a mean-field microkinetic model on r²SCAN+rVV10//rev-vdW-DF2 (worse than guessing on published processes) run on thermal ALD Ir on Ir(111) (precursor Ir(EtCp)(CO)2, reactant gas HCHO), doses: 10 Pa for 2 s then 100 Pa for 10 s, with 5 s purges (remark: this model missed its lab check; the precursor already loosens a ligand as it lands; the model has no sink for the precursor's carbon, so any that stays limits growth; no growth of Ir, with solid C favoured; that may be false, as this functional puts deposition too far uphill) finished: net growth per cycle (GPC) of Ir at 100 °C = 0.010 atoms/nm², net growth per cycle (GPC) of Ir at 300 °C = 0.10 atoms/nm²